Calculations on the Mn-Fe-Pd-Ni compound Mn$_2$FePdNi$_2$ [P4mm, No. 99] with r2SCAN yield a magnetic moment per atom of 2.15 μ_B/atom.
Calculations on a neutral Pb-on-Te antisite in Pb2STe [R-3m] (32-atom cell) with r2SCAN yield a mean outward NN displacement Δr around the defect of 0.006 Å and a maximum host-atom displacement Δr$_{max}$ of 0.068 Å.
With SG4, we obtain for the (100) surface plane of Au-Cu-Al compound Au$_7$CuAl$_2$ [I4/mmm, No. 139] (6.2 Å film) (remark: doubtful: it includes the strain energy of another functional's geometry) a surface energy per unit area of 1.13 J/m².
Calculations on ordered MoS$_{0.5}$SeTe$_{0.5}$ [P3m1, No. 156] with DD-RSH-CAM yield a calculated largest gap near E$_F$ of 0.884 eV and a calculated gap between the highest occupied and lowest unoccupied levels of 0.884 eV.
With r²SCAN+SOC, we obtain for As substituting for Ge (site 1 of 3) in SnGe7 [R3] (1 in 28) (remark: doubtful: it includes the strain energy of another functional's geometry) a substitution energy of -0.02 eV.
With PET-OMAD-S (machine-learned potential), we obtain for the (10$\bar{1}$1) surface plane of La-Pd-Zn compound La$_2$Pd$_6$Zn [P$\bar{3}$m1, No. 164] (7.6 Å film) a surface energy per unit area of 1.27 J/m².
With PBEsol, we obtain for V substituting for Nb in TaNbC [P3m1] (25% V) a D(E) averaged from about 0.4 eV below to about 0.4 eV above E$_F$ of 0.412 states/eV per atom.
With r2SCAN, we obtain for the (110) surface plane of stetindite (cerium(IV) silicate) (4.9 Å film) an E$_{vac}$ − E$_{CBM}$ of 5.85 eV.
Calculations on neutral Cu$_{\mathrm{i}}$ in In$_8$N$_5$P$_3$ [Pm, No. 6] (32-atom cell, from the pure elements) with r2SCAN yield a formation energy of 1.14 eV.
With PBEsol, we obtain for LiAg$_3$Cl$_4$ (lithium silver chloride) [I$\bar{4}$2m, No. 121] a conduction-band effective mass of 0.35 m_e.
Calculations on strontium hafnate (SrHfO$_3$) [Ima2, No. 46] with r2SCAN yield a formation energy per atom of -3.55 eV per atom. Measurements on SrHfO3 (monoclinic) find a formation enthalpy of -1827 kJ/mol.
With MACE-MPA-0 (machine-learned potential), we obtain for Nb3VS12 [P1] (remark: doubtful: it includes the strain energy of another functional's geometry) a ΔE$_{mix}$ vs. P$\bar{1}$ NbS$_3$ and P$\bar{1}$ VS$_3$ of -4.626 meV atom⁻¹.
With rVV10, we obtain for Rh$_{\mathrm{Sb}}$ (site 1 of 2) in hexagonal GST-147 (1 in 12) (remark: doubtful) a substitution energy of 0.16 eV.
Calculations on the Nb-Rh-Ni compound NbRhNi [Amm2, No. 38] with MACE-MPA-0 (machine-learned potential) yield a formation energy per atom of -0.34 eV per atom.
Calculations on neutral In$_{\mathrm{Ga}}$ in ordered In$_{0.6}$Ga$_{0.4}$N [Imm2, No. 44] (30-atom cell, from the pure elements) with vdW-DF2 (remark: doubtful: it includes the strain energy of another functional's geometry) yield a formation energy of 1.97 eV.
Calculations on the Co-Pd-Ni compound CoPdNi [C2/m, No. 12] with r²SCAN+rVV10 yield an atomic volume of 12.1 A^3/atom.
Calculations on Sr$_2$Ag$_2$NiO$_2$Se$_2$ [I4/mmm, No. 139] with PBEsol yield a calculated E$_g$ of 0.00 eV.
With r²SCAN+D4, we obtain for Bi$_{\mathrm{Te}}$ in Cd$_2$HgSe$_2$Te [Imm2, No. 44] (1 in 5) a substitution energy of 1.84 eV.
With r²SCAN+SOC, we obtain for Bi$_{\mathrm{P}}$ in Zr$_5$Sn$_3$P (zirconium tin phosphide) [P6$_3$/mcm, No. 193] (1 in 4) a D(E) averaged from about 0.4 eV below to about 0.4 eV above E$_F$ of 0.482 states/eV per atom.
Calculations on W$_{\mathrm{Nb}}$ in Hf$_3$NbMo$_2$N$_6$ (hafnium niobium molybdenum nitride) [R3, No. 146] (1 in 4) with r2SCAN yield a D(E) averaged from about 0.4 eV below to about 0.4 eV above E$_F$ of 0.252 states/eV per atom.
With PBEsol, we obtain for the (100) surface plane of Rh$_2$Ge (rhodium germanide) [Pnma, No. 62] (10.8 Å film) a work function of 4.62 eV.
Calculations on a 2D sheet of TaMoSe$_4$ (tantalum molybdenum selenide) [Pmma, No. 51] (4 layers) with r²SCAN+D3(BJ) yield an average nearest-neighbor distance of 2.549 Å, a z$_{max}$ − z$_{min}$ of the atomic positions of 22.65 Å and a mean layer spacing of 6.435 Å.
With PBEsol, we obtain for O substituting for Br in vacancy-ordered double perovskite Cs2TeBr6 [Fm-3m] (1 in 24) a substitution energy of 0.85 eV.
Calculations on Zn$_{\mathrm{Sn}}$ (9-fold site) in Sr-Ga-Sn compound Sr$_3$Ga$_2$Sn$_3$ [P2$_1$/m, No. 11] (1 in 12) with HSE06 yield a substitution energy of 0.72 eV.
With r²SCAN+D3(BJ)-ATM, we obtain for Se$_{\mathrm{S}}$ in Sc$_2$S (scandium sulfide) [P6$_3$mc, No. 186] (1 in 8) a substitution energy of 0.94 eV.
With LDA, we obtain for a 2D sheet of ordered W$_{0.5}$Mo$_{0.5}$S$_{0.5}$Se$_{1.5}$ (remark: doubtful) an E$_{vac}$ − E$_{CBM}$ of 4.16 eV.
With PBEsol, we obtain for neutral Tl$_{\mathrm{i}}$ in RbHgTlCl$_6$ (rubidium mercury thallium chloride) [P312, No. 149] (27-atom cell, from the pure elements) a formation energy of -0.28 eV.
With OFR2, we obtain for neutral He$_{\mathrm{i}}$ in Hf$_4$SiN$_3$ [P6$_3$/mmc, No. 194] (64-atom cell) a D(E) averaged from about 0.4 eV below to about 0.4 eV above E$_F$ of 0.352 states/eV per atom.
With WC, we obtain for Ru$_2$PdNiGe$_4$ (ruthenium palladium nickel germanide) [Pm, No. 6] a D(E) averaged from about 0.4 eV below to about 0.4 eV above E$_F$ of 0.400 states/eV per atom.
With BLYP, we obtain for the (11-20) surface of La2CoAlO6 [R-3] (5.4 Å film) a largest atomic spin magnetic moment of 1.590 μ_B.
Calculations on the Zr-Nb-Ni compound Zr$_4$Nb$_4$Ni [I4/mmm, No. 139] with r2SCAN (remark: doubtful: the cell and its end members may not have kept one structure) yield a ΔE$_{mix}$ vs. I4/mmm Zr$_8$Ni and I4/mmm Nb$_8$Ni of 127.6 meV atom⁻¹.
With r2SCAN, we obtain for neutral v$_{\mathrm{Ga}}$ in Sc-Rh-Zn-Ga compound Sc$_2$Rh$_4$ZnGa [P4/mmm, No. 123] (32-atom cell) a D(E) averaged from about 0.4 eV below to about 0.4 eV above E$_F$ of 0.406 states/eV per atom.